| Formula | Space group | Case | Functional | Remark | Isotropic hyperfine parameter a(⁶⁹Ga) [MHz] | Ga-69 dipolar hyperfine constant A_dip (A∥ = A_iso + 2A_dip) [MHz] |
|---|---|---|---|---|---|---|
| β-Ga2O3 | C2/m | W on Ga's site, charge +1, spin 1, on the Ga site with 6 O at a mean 2.00 Å, about C1 symmetry, nucleus: Ga with 6 O at 1.91 to 2.14 Å, 3.16 Å from the atom with the most spin | r²SCAN on HSE06 geometries | the isotropic part lacks core polarization; in a test radical the isotropic part was over 25% off the all-electron value | 95.3 | 1.30 |
| wurtzite GaN | P63mc | Sc on Ga's site next to a vacancy of N, charge +2, spin 1/2, about Cs symmetry, nucleus: Ga with 4 N at 1.93 to 2.00 Å, 5.52 Å from the atom with the most spin, mean of 2 alike | r²SCAN on HSE06 geometries | rough, as it's sensitive to the k-mesh; the isotropic part lacks core polarization; in a test radical the isotropic part was over 25% off the all-electron value | 30.2 | 2.25 |
| GaAs | - | vacancy-carbon pair (V_As–C_As), charge +1, spin 1/2, about Cs symmetry, nucleus: Ga with 4 As at 2.45 to 2.48 Å, 4.0 Å from the atom with the most spin, mean of 2 alike | DD-PBE0 on HSE06 geometries | this charge is never the stable one; the isotropic part lacks core polarization | 57.3 | 3.46 |
| GaP | - | silicon-oxygen pair (Si_Ga–O_P), charge -1, spin 1/2, about C1 symmetry, nucleus: Ga with 4 P at 2.37 to 2.39 Å, 7.09 Å from the atom with the most spin | DD-PBE0 on HSE06 geometries | this charge is never the stable one; the isotropic part lacks core polarization | 212 | 6.34 |